DFT results

bare (0001) surface of α-Al2O3, Cl atom (bonded to Al of the surface) of the adsorbed product of the step MoCl5 → MoCl4* + Cl*, coverage = 0.73/nm2 by r2SCAN+rVV10 (remark: the product may have lower forms) → length of the Cl-Al bond to the substrate 2.12 Å, Δz above the uppermost heavy atom of the adsorbate-free surface 2.8 Å
(101) face of alpha-cristobalite SiO2 carrying 4.9 hydroxyls per square nanometre as single silanols, Cl atom (bonded to Al) of intact adsorbed AlCl3, coverage = 0.61/nm2 by r2SCAN+rVV10 → internuclear distance of the chlorine-aluminum bond 2.09 Å, Δz above the uppermost heavy atom of the adsorbate-free surface 2.8 Å
bare RuAl(110) surface, Cl atom (bonded to Al and 2 Ru of the surface) of reacted SiH2Cl2 (split into ClSi (on Ru), 2 × H (on Ru) and Cl (on Al and Ru)), coverage = 1.00/nm2 by r2SCAN+rVV10 (remark: other products may be lower) → length of the Cl-Al bond to the substrate 2.43 Å, minimum Cl–Ru bond distance to the substrate 2.47 Å, maximum bond length r_max(Cl–Ru_surf) 2.48 Å, Δz above the uppermost heavy atom of the adsorbate-free surface 1.9 Å
bare NiAl(110) surface, Cl atom (bonded to Al, and to Al of the surface) of intact adsorbed AlMe2Cl, coverage = 1.08/nm2 by r2SCAN+rVV10 → internuclear distance of the chlorine-aluminum bond 2.36 Å, length of the Cl-Al bond to the substrate 2.34 Å, Δz above the uppermost heavy atom of the adsorbate-free surface 2.5 Å
adsorbate-free β-Si3N4(0001), Cl atom (bonded to Al, and to Si of the surface) of intact adsorbed AlMe2Cl, coverage = 0.67/nm2 by r2SCAN+rVV10 (remark: the surface is metastable, as it has a lower form; at best metastable, as a reacted form is lower) → internuclear distance of the chlorine-aluminum bond 2.40 Å, length of the Cl-Si bond to the substrate 2.19 Å, Δz above the uppermost heavy atom of the adsorbate-free surface 1.7 Å
AlN(0001), with NH2 on three in four of the top Al atoms and NH3 on the rest, Cl atom (bonded to Al; accepting an H bond from N; one of 3 alike) of intact adsorbed AlCl3, coverage 1.00 per nm² by r2SCAN+rVV10 (remark: the slab has an unscreened polarization field) → internuclear distance of the chlorine-aluminum bond 2.32 Å, hydrogen-bond distance to the H of the donor N–H group 2.11 Å, Δz above the uppermost heavy atom of the adsorbate-free surface 2.5 Å
Mo(110) with one threefold-site O atom per two top-layer Mo atoms (2×1 periodicity), Cl atom (bonded to Al, and to Mo of the surface; one of 2 alike) of intact adsorbed AlCl3, coverage = 0.89/nm2 by r2SCAN+rVV10 (remark: at best metastable, as a reacted form is lower) → internuclear distance of the chlorine-aluminum bond 2.20 Å, length of the Cl-Mo bond to the substrate 2.68 Å, Δz above the uppermost heavy atom of the adsorbate-free surface 1.6 Å
Ru(0001), with a full layer of H in fcc hollows, Cl atom (bonded to Al; one of 3 alike) of intact adsorbed AlCl3, coverage 0.99 per nm² by r2SCAN+rVV10 → internuclear distance of the chlorine-aluminum bond 2.13 Å, Δz above the uppermost heavy atom of the adsorbate-free surface 3.5 Å
hydroxylated (111)-oriented MgO slab with 13.1 bridged OH groups per nm², Cl atom (bonded to Al; accepting an H bond from O; one of 3 alike) of intact adsorbed AlCl3, coverage = 1.09/nm2 by r2SCAN+rVV10 → internuclear distance of the chlorine-aluminum bond 2.27 Å, hydrogen-bond distance to the H of the donor O–H group 2.17 Å, Δz above the uppermost heavy atom of the adsorbate-free surface 2.6 Å
bare cubic TaN(100), distorted, Cl atom (bonded to Al, and to Ta of the surface; one of 2 alike) of intact adsorbed AlCl3, coverage 0.65 per nm² by r2SCAN+rVV10 (remark: the thin slab distorts; the surface is metastable, as it has a lower form) → internuclear distance of the chlorine-aluminum bond 2.21 Å, length of the Cl-Ta bond to the substrate 2.65 Å, Δz above the uppermost heavy atom of the adsorbate-free surface 2.0 Å
bare Cu(111), Cl atom (in Al2Cl5; bonded to Al, and to Cu of the surface; one of 2 alike) of reacted Al2Cl6 (split into Al2Cl5 (on Cu) and Cl (on Cu)), coverage 1.14 per nm² by r2SCAN+rVV10 (remark: other products may be lower) → internuclear distance of the chlorine-aluminum bond 2.18 Å, length of the Cl-Cu bond to the substrate 2.69 Å, Δz above the uppermost heavy atom of the adsorbate-free surface 2.7 Å
TiN(111), with a full layer of O in the places of the next N, and H on one O in three, Cl atom (bonded to Al; accepting an H bond from O; one of 3 alike) of intact adsorbed AlCl3, coverage 1.08 per nm² by r2SCAN+rVV10 (remark: an idealized termination) → internuclear distance of the chlorine-aluminum bond 2.15 Å, hydrogen-bond distance to the H of the donor O–H group 1.99 Å, Δz above the uppermost heavy atom of the adsorbate-free surface 2.7 Å